Calculated properties

## tetragonal SrCs2Cl4 (space group I4/mmm, No. 139)
r2SCAN results
heat of formation: -2.5 eV per atom